Calculated properties

compound  space group  functional  result
Cs$_2$MgI$_4$  I4/mmm  DFT (r2SCAN)  formation energy -1.69 eV/atom
Ag3 K2 Rb1 Sb2  R-3m, no. 166  r2SCAN+D3(BJ)  volume 30.7 Å³/atom